Calculated properties

Ga2Au5Ge2 (C2/m, monoclinic) by PET-OMAD-S (machine-learned potential) -> G_Hill 13.05 GPa, E_Hill 37.16 GPa, ν_H 0.423, speed of sound (longitudinal, polycrystalline) 2.843 km/s, isotropic aggregate V_S 1.036 km/s, Debye temperature from elastic constants 130.7 K
LuMoO4 (C2/c) by PBEsol+DMFT -> highest long-lived on-site d-electron moment in the paramagnetic (PM) phase 0.862 μB, maximum short-time (τ = 0) d-shell moment 1.639 μB
GaY3O (Pm-3m, cubic), Ga_Y (q = 0) defect, 40-atom supercell, referenced to the pure elements by HSE06 (remark: doubtful: it includes the strain energy of another functional's geometry) -> formation energy E_f 1.2 eV
GaIr2Ti (P4/mmm, tetragonal), Sn_Ga defect, 1 in every 8 substituted by vdW-DF-cx -> N(E) within ~0.4 eV of E_F 0.612 states/eV per atom
SnMgCs2Te4 (I-42m, tetragonal) by N12-SX -> CBM effective mass 0.52 m0
Ru3Cr (Pmmn, orthorhombic), (001) surface plane, slab thickness = 4.6 Å by HSE06 -> N(E) within ~0.2 eV of E_F 0.910 states/eV per atom
HfAgKF6 (P312, trigonal), He_i (q = 0) defect, 27-atom supercell, referenced to the pure elements by HSE06 (remark: doubtful: it includes the strain energy of another functional's geometry) -> formation energy E_f 0.1 eV
Pd6Pt6S23Cl (Cm, monoclinic) by r²SCAN+D3(BJ) -> largest atomic spin magnetic moment 0.188 μB
Pd2Ca3 (R-3, rhombohedral), v_Ca (q = 0) defect (4-fold site), simulation box of 30 atoms by HSE06 -> N(E) within ~0.4 eV of E_F 0.370 states/eV per atom
SnSrGeO5 (C2/c, monoclinic), Si_Sn defect, 1 in every 4 substituted by r²SCAN+rVV10+SOC -> energy of substitution -2.3 eV
CoSi (Pnma, orthorhombic), (100) surface plane, slab thickness = 7.9 Å by PBEsol -> net spin moment 0.3 Bohr magnetons per atom
Pt2Sn3S10 (P-3m1, trigonal), Sn_Pt (q = 0) defect, 45-atom supercell, referenced to the pure elements by r²SCAN+D3(BJ) -> formation energy E_f -0.4 eV
Rh2BaGeP (I4mm, tetragonal), (100) surface plane, slab thickness = 8.0 Å by vdW-DF3-opt1 -> work function 4.0 eV
Ag6Ba2As5 (I4/mmm, tetragonal), v_Ba (q = 0) defect, 26-atom supercell, referenced to the pure elements by OFR2 (remark: doubtful: it includes the strain energy of another functional's geometry) -> formation energy E_f 3.8 eV
FeVSb (P63/mmc, hexagonal) by HSE12s -> computed bandgap 0.0 eV
Mn4BrClI10 (Imm2) by rev-vdW-DF2 -> volume per atom 32 Å³ per atom
Ga2Al2Mn3YO12 (C2/m, monoclinic) by HSE06 (remark: not the ground state) -> G_Hill 128.2 GPa, E_Hill 323.7 GPa, largest atomic spin magnetic moment 3.520 μB, E_mix (ref. YMn3Al4O12 and YMn3Ga4O12, both Im-3) 4.081 meV/atom, ν_H 0.263, speed of sound (longitudinal, polycrystalline) 8.460 km/s
Nb2MoSe2Te4 (P3m1), Bi substituting for Te (site 3 of 4), 1 in 16 by OFR2 (remark: doubtful: it includes the strain energy of another functional's geometry) -> energy of substitution 1.0 eV
AlSc6N7 (I4/mmm, tetragonal) by PBEsol -> elastic stiffness coefficient c33 423.6 GPa, elastic stiffness coefficient c44 174.6 GPa, ν_H 0.192
La5SiTe4 (I4/m, tetragonal), Ba_La defect (next to 2 Si and 4 Te), 1 in every 20 substituted by r²SCAN -> unit-cell parameter a 10.25 angstrom, unit cell dimension c 6.477 angstrom, avg. dopant–NN distance (6 neighbors) 3.364 angstrom, atomic volume change ΔΩ/Ω_0 1.140 %
MoV2Te6 (C2/m, monoclinic), isolated sheet, 2-layer-thick film by r²SCAN+D3(BJ) -> mean nearest-neighbor separation 2.623 angstrom, thickness between the outermost atoms 10.74 angstrom, average spacing between adjacent layers 6.899 angstrom
TlFr4F5 (I4, tetragonal), Fr_Tl (q = 0) defect, 40-atom supercell, referenced to the pure elements by HSE06 -> formation energy E_f -1.7 eV
TiNb2HfO8 (C2, monoclinic) by PBEsol (remark: doubtful) -> near-E_F spin polarization 41.74 %
ZnAu2Sc2Mg3 (P-4m2, tetragonal), Ga_Zn defect, 1 in every 4 substituted by MS-B86bl (remark: doubtful: it includes the strain energy of another functional's geometry) -> energy of substitution -0.4 eV